ordered Cd0.125Zn0.875S [Pm, #6], Se substitutional on S (site 6 of 8), 1 in every 16 substituted by r2SCAN → substitution energy E_sub 0.38 eV
La1 N2 Zr1 [R-3m, #166], C substitutional on N, 1 in every 14 substituted by PBEsol → substitution energy E_sub 2.79 eV
1T-TiS2 [P-3m1], Br substituting for S, 1 in 18 by mBEEF (remark: doubtful: it includes the strain energy of another functional's geometry) → substitution energy E_sub -0.26 eV
Rh9 Si2 Sn3 Y3 [P-62m, #189], Lu substitutional on Y, 1 in every 6 substituted by r2SCAN → substitution energy E_sub -0.03 eV
Sr2In3 [C2/m], Hg substituting for In (9-fold site), 1 in 18 by HSE06 (remark: doubtful: it includes the strain energy of another functional's geometry) → substitution energy E_sub -0.04 eV
Au3 O4 [P21/c, #14], Pd substitutional on Au (site 2 of 2), 1 in every 12 substituted by r2SCAN → substitution energy E_sub -1.28 eV
FeAl [Pm-3m], Hf substituting for Fe, 1 in 16 by r2SCAN (remark: doubtful) → substitution energy E_sub -1.95 eV
Al2 C4 Ta5 Zr1 [P-3m1, #164], vanadium substitutional on Ta (site 3 of 3), 1 in every 20 substituted by PBEsol → substitution energy E_sub 0.69 eV
ordered Hf0.75Zr0.25S1.75Te0.25 [P3m1, #156], P substitutional on S (site 4 of 7), 1 in every 28 substituted by HSE06+D3(BJ) → substitution energy E_sub 3.08 eV
Ba1 O8 V3 [P21/m, #11], F substitutional on O (site 3 of 6), 1 in every 32 substituted by r2SCAN → substitution energy E_sub 0.37 eV
Mn1 Sn2 [I4/mcm, #140], Ta substitutional on Sn, 1 in every 16 substituted by PBEsol (remark: doubtful) → substitution energy E_sub 0.73 eV
N3 Nb1 Sr2 [C2/c, #15], P substitutional on N (site 3 of 4), 1 in every 12 substituted by HSE06 (remark: doubtful) → substitution energy E_sub 0.35 eV